r2SCAN+rVV10 gives a PtSSe (Se-Pt-S from the bottom) on ZrS₂ bilayer with the ZrS₂ layer on AbC and the PtSSe layer on BcA sites (bottom-up stacking notation, uppercase anions, strained into a commensurate 1×1 cell) (remark: not checked against measurements) a VBM energy at 0.41 of the way from Γ to K, with the vacuum level above the slab set to zero of -6.662 eV, a projected weight of the highest-energy valence band state on layer 1 from the bottom of 1 %, a projected weight of the highest-energy valence band state on layer 2 from the bottom of 99 %, an E_C(M) − E_vac,top of -6.002 eV, a contribution of layer 1 from the bottom to the conduction band minimum of 99 % and a contribution of layer 2 from the bottom to the conduction band minimum of 1 %. rev-vdW-DF2 with spin-orbit coupling gives a bilayer of WSiGeN4 (N-Ge-N-W-N-Si-N from the bottom) on WSi2N4 in AbBcBbA CaAbAaC stacking (bottom-up stacking notation, uppercase anions, strained into a commensurate 1×1 cell) (remark: not checked against measurements) a VB edge position at Γ relative to E_vac on the upper side of -4.823 eV, a projected weight of the highest-energy valence band state on layer 1 from the bottom of 98 %, a projected weight of the highest-energy valence band state on layer 2 from the bottom of 2 %, a vacuum-aligned CBM at K (top-side vacuum reference) of -3.452 eV, a contribution of layer 1 from the bottom to the conduction band minimum of 0.00 % and a contribution of layer 2 from the bottom to the conduction band minimum of 100 %. HSE06 on r2SCAN+rVV10 geometries gives an antiparallel bilayer of MgBr2 on GaSe in AbbA CbA stacking (sites lettered from the bottom, anions in capitals, strained to a common lattice) (remark: not checked against measurements) a VBM energy at 0.21 of the way from Γ to K, with the vacuum level above the slab set to zero of -6.160 eV, a projected weight of the highest-energy valence band state on layer 1 from the bottom of 97 %, a projected weight of the highest-energy valence band state on layer 2 from the bottom of 3 %, a zone-center conduction-band minimum (CBM) measured from the upper-surface vacuum level of -3.377 eV, a contribution of layer 1 from the bottom to the conduction band minimum of 98 % and a contribution of layer 2 from the bottom to the conduction band minimum of 2 %. DFT-LDA gives a 6-layer stack of BN in Ab Bc Ca Ab Ca Bc stacking (site order: bottom to top, uppercase = anion) (remark: not checked against measurements) a valence band edge E_v relative to the vacuum above the top surface of -5.989 eV and an E_C − E_vac,top of -2.165 eV. DFT-LDA predicts that a parallel bilayer of GaSe-type AlS on HfS2 in AbC AbbA stacking (sites lettered from the bottom, anions in capitals, strained to a common lattice) (remark: not checked against measurements) has a valence band edge E_v relative to the vacuum above the top surface of -6.227 eV and an E_C − E_vac,top of -5.376 eV. HSE06 on r2SCAN+rVV10 geometries predicts that a bilayer of PtSSe (S-Pt-Se from the bottom) in AbC AbC stacking (sites lettered from the bottom, anions in capitals) (remark: not checked against measurements) has a VBM energy at 0.23 of the way from Γ to K, with the vacuum level above the slab set to zero of -5.235 eV, a projected weight of the highest-energy valence band state on layer 1 from the bottom of 56 %, a projected weight of the highest-energy valence band state on layer 2 from the bottom of 44 %, a conduction band minimum (CBM) relative to the top-side vacuum level, at 0.50 of the way from Γ to M of -3.941 eV, a contribution of layer 1 from the bottom to the conduction band minimum of 22 % and a contribution of layer 2 from the bottom to the conduction band minimum of 78 %. DFT-LDA predicts that a 5-layer stack of H-MoTe2 in AbA BcB CaC BcB AbA stacking (site order: bottom to top, uppercase = anion) (remark: not checked against measurements) has a valence band edge E_v relative to the vacuum above the top surface of -4.901 eV and an E_C − E_vac,top of -4.141 eV. rev-vdW-DF2 with spin-orbit coupling predicts that a parallel bilayer of CdI2-type ZnBr2 on GaSe in AbbA BcA stacking (bottom-up stacking notation, uppercase anions, strained into a commensurate 1×1 cell) (remark: not checked against measurements) has a VBM energy at 0.21 of the way from Γ to K, with the vacuum level above the slab set to zero of -5.887 eV, a projected weight of the highest-energy valence band state on layer 1 from the bottom of 94 %, a projected weight of the highest-energy valence band state on layer 2 from the bottom of 6 %, a zone-center conduction-band minimum (CBM) measured from the upper-surface vacuum level of -4.093 eV, a contribution of layer 1 from the bottom to the conduction band minimum of 74 % and a contribution of layer 2 from the bottom to the conduction band minimum of 26 %. DFT-LDA predicts that a bilayer of α-In2Se3-type In2Te3 (fourfold side down) on α-In2Se3-type In2Te3 (fourfold side up) in AcBbA BaAcB stacking (site order: bottom to top, uppercase = anion) (remark: not checked against measurements) has a valence band edge E_v relative to the vacuum above the top surface of -5.613 eV and an E_C − E_vac,top of -5.186 eV. rev-vdW-DF2 with spin-orbit coupling gives a bilayer of H-MoSTe (Te-Mo-S from the bottom) on H-MoSTe (S-Mo-Te from the bottom) in AbA CbC stacking (site order: bottom to top, uppercase = anion) (remark: not checked against measurements) a VB edge position at Γ relative to E_vac on the upper side of -6.105 eV, a projected weight of the highest-energy valence band state on layer 1 from the bottom of 50 %, a projected weight of the highest-energy valence band state on layer 2 from the bottom of 50 %, a CBM energy at 0.59 of the distance from Γ to K, referenced to the top-surface vacuum level of -5.147 eV, a contribution of layer 1 from the bottom to the conduction band minimum of 50 % and a contribution of layer 2 from the bottom to the conduction band minimum of 50 %. HSE06 on r2SCAN+rVV10 geometries gives an antiparallel bilayer of H-WTe2 on HfS2 in AbC AcA stacking (sites lettered from the bottom, anions in capitals, strained to a common lattice) (remark: not checked against measurements; rough, as the gap is nearly or fully closed) a VBM at K relative to the vacuum level above of -5.047 eV, a projected weight of the highest-energy valence band state on layer 1 from the bottom of 1 %, a projected weight of the highest-energy valence band state on layer 2 from the bottom of 99 %, an E_C(M) − E_vac,top of -4.961 eV, a contribution of layer 1 from the bottom to the conduction band minimum of 99 % and a contribution of layer 2 from the bottom to the conduction band minimum of 1 %. r2SCAN+rVV10 gives a bilayer of α-In2Se3-type Ga2Te3 (fourfold side down) in AbBcA CaAbC stacking (site order: bottom to top, uppercase = anion) (remark: not checked against measurements; rough, as the gap is nearly or fully closed; a layer's own planes slip at some shifts, so it may keep its form only by symmetry) a VBM vs. upper vacuum level (at 0.30 of Γ→M) of -5.384 eV, a projected weight of the highest-energy valence band state on layer 1 from the bottom of 0.00 %, a projected weight of the highest-energy valence band state on layer 2 from the bottom of 100 %, an E_C(M) − E_vac,top of -5.393 eV, a contribution of layer 1 from the bottom to the conduction band minimum of 90 % and a contribution of layer 2 from the bottom to the conduction band minimum of 10 %. rev-vdW-DF2 with spin-orbit coupling gives an antiparallel bilayer of GaSe-type InTe in AbbA BaaB stacking (sites lettered from the bottom, anions in capitals) (remark: not checked against measurements) a VBM vs. upper vacuum level (at 0.14 of Γ→M) of -5.159 eV, a projected weight of the highest-energy valence band state on layer 1 from the bottom of 50 %, a projected weight of the highest-energy valence band state on layer 2 from the bottom of 50 %, an E_C(M) − E_vac,top of -4.340 eV, a contribution of layer 1 from the bottom to the conduction band minimum of 50 % and a contribution of layer 2 from the bottom to the conduction band minimum of 50 %. HSE06 on r2SCAN+rVV10 geometries gives the HfSSe/GaSe (top/bottom) heterobilayer, AbbA CbA, HfSSe layer sequence S-Hf-Se from below (bottom-up stacking notation, uppercase anions, strained into a commensurate 1×1 cell) (remark: not checked against measurements) a VBM energy at 0.17 of the way from Γ to K, with the vacuum level above the slab set to zero of -6.298 eV, a projected weight of the highest-energy valence band state on layer 1 from the bottom of 88 %, a projected weight of the highest-energy valence band state on layer 2 from the bottom of 12 %, an E_C(M) − E_vac,top of -4.834 eV, a contribution of layer 1 from the bottom to the conduction band minimum of 1 % and a contribution of layer 2 from the bottom to the conduction band minimum of 99 %. DFT-LDA gives an α-In2Se3-type monolayer of Al2Se2Te (Se-Al-Se-Al-Te from the bottom) (the polar form is the one with its fourfold metal below, in the reversed form with its fourfold metal above, on the polar form's lattice) (remark: not checked against measurements) a valence band edge E_v relative to the vacuum above the top surface of -5.004 eV and an E_C − E_vac,top of -3.178 eV. rev-vdW-DF2 gives a HfSSe (Se-Hf-S from the bottom) on HfS₂ bilayer with the HfS₂ layer on AbC and the HfSSe layer on BcA sites (bottom-up stacking notation, uppercase anions, strained into a commensurate 1×1 cell) (remark: not checked against measurements) a valence band edge E_v relative to the vacuum above the top surface of -5.828 eV and an E_C − E_vac,top of -5.344 eV. DFT-LDA gives 4-layer GaS with stacking sequence AbbA-BccB-CaaC-AccA (site order: bottom to top, uppercase = anion) (remark: not checked against measurements) a valence band edge E_v relative to the vacuum above the top surface of -5.826 eV and an E_C − E_vac,top of -4.221 eV. optB86b-vdW predicts that monolayer GaSe on a polar monolayer of α-In2Se3-type In2Te3 (2×2 on √3×√3 cells, rotated by 30°, the polar layer strained to fit, the polar layer's dipole away from GaSe, which lies on its sixfold side) (remark: not checked against measurements) has a valence band edge E_v relative to the vacuum above the top surface of -5.557 eV and an E_C − E_vac,top of -4.876 eV. optB86b-vdW gives a bilayer of HfSSe (Se-Hf-S from the bottom) on SnS2 in AbC BcA stacking (sites lettered from the bottom, anions in capitals, strained to a common lattice) (remark: not checked against measurements) a valence band edge E_v relative to the vacuum above the top surface of -5.854 eV and an E_C − E_vac,top of -5.346 eV. r2SCAN+rVV10 predicts that an AbbA CaB-stacked parallel MgCl₂-on-GaS heterobilayer (bottom-up stacking notation, uppercase anions, strained into a commensurate 1×1 cell) (remark: not checked against measurements) has a VBM energy at 0.25 of the way from Γ to K, with the vacuum level above the slab set to zero of -6.353 eV, a projected weight of the highest-energy valence band state on layer 1 from the bottom of 98 %, a projected weight of the highest-energy valence band state on layer 2 from the bottom of 2 %, an E_C(M) − E_vac,top of -3.639 eV, a contribution of layer 1 from the bottom to the conduction band minimum of 100 % and a contribution of layer 2 from the bottom to the conduction band minimum of 0.00 %. rev-vdW-DF2 with spin-orbit coupling gives a bilayer of PtSSe (Se-Pt-S from the bottom) on HfS₂ in AbC BaC stacking (bottom-up stacking notation, uppercase anions, strained into a commensurate 1×1 cell) (remark: not checked against measurements) a VBM energy at 0.41 of the way from Γ to K, with the vacuum level above the slab set to zero of -6.432 eV, a projected weight of the highest-energy valence band state on layer 1 from the bottom of 1 %, a projected weight of the highest-energy valence band state on layer 2 from the bottom of 99 %, an E_C(M) − E_vac,top of -6.158 eV, a contribution of layer 1 from the bottom to the conduction band minimum of 99 % and a contribution of layer 2 from the bottom to the conduction band minimum of 1 %. rev-vdW-DF2 gives a bilayer of PtSSe (Se-Pt-S from the bottom) on H-MoTe2 in AbA BaC stacking (bottom-up stacking notation, uppercase anions, strained into a commensurate 1×1 cell) (remark: not checked against measurements) a valence band edge E_v relative to the vacuum above the top surface of -6.024 eV and an E_C − E_vac,top of -5.124 eV. PBEsol with spin-orbit coupling gives a CuInP2S6-type monolayer of AgGaP2Se6 (relaxed from a polar start) (remark: not checked against measurements; it has no polar well) a VB edge position at Γ relative to E_vac on the upper side of -5.316 eV and a zone-center conduction-band minimum (CBM) measured from the upper-surface vacuum level of -4.359 eV. rev-vdW-DF2 with spin-orbit coupling predicts that a bilayer of MoSiGeN4 (N-Ge-N-Mo-N-Si-N from the bottom) on MoSi2N4 in AbBcBbA CaAbAaC stacking (bottom-up stacking notation, uppercase anions, strained into a commensurate 1×1 cell) (remark: not checked against measurements) has a VB edge position at Γ relative to E_vac on the upper side of -5.007 eV, a projected weight of the highest-energy valence band state on layer 1 from the bottom of 98 %, a projected weight of the highest-energy valence band state on layer 2 from the bottom of 2 %, a vacuum-aligned CBM at K (top-side vacuum reference) of -3.946 eV, a contribution of layer 1 from the bottom to the conduction band minimum of 0.00 % and a contribution of layer 2 from the bottom to the conduction band minimum of 100 %.